Formula  Space group  Functional  Remark  Formation energy [eV atom⁻¹]
FeAlF₅  Immm  vdW-DF-C09  doubtful: it includes the strain energy of another functional's geometry  -2.90
WTiO₄  Imm2  r2SCAN  doubtful: it includes the strain energy of another functional's geometry  -2.46